Calculated properties

Crystal  Symmetry  Method  Effective mass of electrons [m0]
cubic Ti2Er2O7  Fd-3m, No. 227  DFT-r2SCAN  1.40
Cs2RbOCl  Cmcm  r2SCAN+rVV10  0.44
trigonal SnNa2Br6  P-31m, No. 162  r2SCAN+rVV10  0.70
cubic RhLiRb2F6  Fm-3m, No. 225  DFT-r2SCAN  3.40
Na4InSbO6  C2  DFT-r2SCAN  0.36
GeTe2O6  C2/c  DFT-r2SCAN  2.40
orthorhombic Bi3LaO4Cl4  Amm2, No. 38  DFT-r2SCAN  0.37
monoclinic Al5AgTe8  C2, No. 5  r2SCAN+rVV10  0.25
Cs2S  P63/mmc  r2SCAN+rVV10  0.46
rhombohedral U3CdCs2S8  R3m, No. 160  r2SCAN+rVV10  2.80
monoclinic GeTaF7  P2_1, No. 4  r2SCAN+rVV10  9.00
monoclinic AgBSe2  C2/m, No. 12  r2SCAN+rVV10  0.39
orthorhombic Ho2Te3  Fddd, No. 70  r2SCAN+rVV10  0.32
orthorhombic NaLaC2O6  Pmc2_1, No. 26  DFT-r2SCAN  8.50
monoclinic TaTlS4  C2/c, No. 15  r2SCAN+rVV10  1.40
La3EuO4Cl4  Pmm2  DFT-r2SCAN  8.30
monoclinic AmI2  P2_1/c, No. 14  r2SCAN+rVV10  0.77
rhombohedral TlLiO  R-3m, No. 166  r2SCAN+rVV10  0.89
monoclinic SnRbI2Br  P2_1/m, No. 11  r2SCAN+rVV10  0.52
triclinic C14H14O4  P-1, No. 2  r2SCAN+rVV10  16.00
monoclinic YNaSi2O6  P2_1/c, No. 14  DFT-r2SCAN  0.51
monoclinic YS2  C2/m, No. 12  DFT-r2SCAN  0.47
tetragonal NiTl2Br5  I4mm, No. 107  r2SCAN+U+rVV10  0.69
UC10O2N2H10Cl4  P-1  r2SCAN+rVV10  7.20
orthorhombic Ti2Ba3O7  Fmm2, No. 42  DFT-r2SCAN  1.30
monoclinic ThCu2K2S4  C2/m, No. 12  DFT-r2SCAN  1.00
trigonal Ba6N3H2I  P-3m1, No. 164  r2SCAN+rVV10  0.87
monoclinic PaBi2K2S6  C2/m, No. 12  r2SCAN+rVV10  1.30
orthorhombic LaOF  Pnma, No. 62  DFT-r2SCAN  4.30
orthorhombic AlFeO2Cl2  Pmm2, No. 25  r2SCAN+U+rVV10  2.70
monoclinic Ag3SeF  P2_1/c, No. 14  DFT-r2SCAN  0.27
orthorhombic SnMgN2  -  DFT-r2SCAN  0.19